{"compound": "TaV2S4Se2", "space_group": "P3m1", "method": "r2SCAN-L", "remark": "doubtful: it includes the strain energy of another functional's geometry", "formation energy [eV/atom]": -0.93}
{"compound": "ScVTa2O8", "space_group": "P2", "method": "r2SCAN meta-GGA", "formation energy [eV/atom]": -3.23}
{"compound": "SbGa3Se4Te2", "space_group": "Cm", "method": "DFT (PBEsol)", "formation energy [eV/atom]": -0.33}
{"compound": "Ag2Cu7Sn3", "space_group": "P3m1", "method": "DFT-LDA", "remark": "doubtful: it includes the strain energy of another functional's geometry", "formation energy [eV/atom]": 0.13}